Simulation summary

adsorbed TiCl4 on an unsupported MoS2 monolayer, coverage 0.72 per nm², intact by r2SCAN+rVV10 → shortest nonbonded distance from adsorbate Ti to surface S 3.92 Å, largest change in Ti-Cl bond length on adsorption 0.003 Å